Compound  Symmetry  Functional  Result
Tl2U3S8  C2/m  r2SCAN+rVV10  minimum uranium–sulfur bond distance d_min 2.59 Å; minimum thallium–sulfur bond distance d_min 3.09 Å
MgPt₂Ag  P4/mmm  r2SCAN  n(Pt 5d) per atom summed over filled states 9.3; occupied Pt 5d band centre relative to EF -2.64 eV; n(Ag 4d) per atom summed over filled states 9.8; occupied Ag 4d band centre relative to EF -4.70 eV
NaTl3Zn2F8  P-3m1  r2SCAN shifted to the HSE06 gap  n(E ⊥ c) at 589 nm 1.73; refractive index along the c axis at 589 nm 1.77
ZrPd₃In₂  P3̄m1  r2SCAN  unscreened intraband plasma energy 3.89 eV; smallest principal value of unscreened ħω_p 3.63 eV; lowest plasmon frequency 12.40 eV; plasmonic quality factor −ε1/ε2 at 633 nm 0.02; fraction of incident sunlight absorbed by an opaque specimen 44 %; daylight transmittance of a 10 nm film 34 %
Ru2SnP  Pmmn  r2SCAN  interband part of Im ε(ω) at a photon energy of 3 eV 13; interband part of Im ε(ω) at a photon energy of 5 eV 14
KMgInAs₂  C2/m  r2SCAN+rVV10  valence-band separation Ev1 − Ev2 0.00 eV
HfNbO₄  P2₁/c  r2SCAN  average QTAIM charge of Hf 2.74 e; average QTAIM charge of Nb 2.54 e; average QTAIM charge of O -1.32 e
iron(III) tantalate  Pbcn  r2SCAN+U shifted to the HSE06 gap  static refractive index n(0) 2.24; high-frequency dielectric constant ε∞ 5.02; refractive index at 589 nm 2.33; long-wavelength refractive-index anisotropy 0.082; double refraction for 589 nm light 0.085; reciprocal dispersive power 19
thallium(III) fluoride  Im3̄  r2SCAN  bandgap (r2SCAN, SOC not included) 2.20 eV
yellow-phase cesium tin iodide  Pnma  r2SCAN+rVV10  G-modulus 8.0 GPa; elastic modulus 20.5 GPa; negative ratio of transverse to axial strain 0.29; density 4.84 g/cm³; bulk modulus (K) 16.1 GPa; A^U 0.41
NaNiIrO₄  Imma  r2SCAN+U  n(Ni 3d) per atom summed over filled states 8.2; occupied Ni 3d band center relative to the valence band maximum -3.19 eV; n(Ir 5d) per atom summed over filled states 6.4; occupied Ir 5d band center relative to the valence band maximum -3.87 eV; n(O 2p) per atom summed over filled states 5.0; occupied O 2p band center relative to the valence band maximum -3.71 eV
MnPt2Cu5  Pbam  r2SCAN  density of states at the Fermi level with spin-orbit coupling 0.28 per eV per atom; atomisation energy per atom including spin-orbit effects 4.36 eV/atom